Compound & Space group & Case & Functional & Remark & Result \\
\hline
KMg$_4$PAs$_2$ & P4/mmm, #123 & at 3 GPa & GW (G₀W₀@r2SCAN) & - & calculated band-gap energy 1.90 eV \\
CTe$_2$ (carbon ditelluride) & Cmce, #64 & - & HSE06+D3 & - & calculated band-gap energy 1.48 eV \\
SrBi$_2$NbO$_6$ & R3, #146 & - & hybrid DFT (HSE06) & - & calculated band-gap energy 0.00 eV \\
B$_2$SbAs & P3m1, #156 & - & DFT (LDA) & doubtful: it includes the strain energy of another functional's geometry & total energy with respect to the Cm configuration with 44% unlike-atom pairs 10.27 meV/atom \\